Task: estimate the PET-OMat-S (machine-learned potential) result for Mn$_3$Co$_2$Pt$_3$Ni$_4$ (P2/m, monoclinic) (shear strain of +1.12% between the [100] and [010] directions).
Answer: strain-induced change in total energy 0.519 meV atom⁻¹ and shear stress τ 1.155 GPa

Q: What does PET-OMAD-S (machine-learned potential) give for W$_3$Pd$_2$ (I4/mmm, tetragonal) (ε$_{biax}$ = +3% in the (110) plane)?
A: The strain-induced change in total energy is 4.731 meV atom⁻¹ and the avg. in-plane stress (+ = tension) is 1.569 GPa.

Q: What does MACE-MPA-0 (machine-learned potential) give for MgSn$_5$Se$_6$ (C2/m, monoclinic) (shear strain of +1.8% between the [100] and [010] directions)?
A: The strain-induced change in total energy is 0.513 meV atom⁻¹ and the shear stress τ is 0.341 GPa.

Task: estimate the GGA-PBEsol result for Cd$_2$Zn$_5$Te$_7$ (R3m, rhombohedral) (ε$_{biax}$ = +1% in the (0001) plane, all other strains zero).
Answer: strain-induced change in total energy 1.692 meV atom⁻¹ and avg. in-plane stress (+ = tension) 1.045 GPa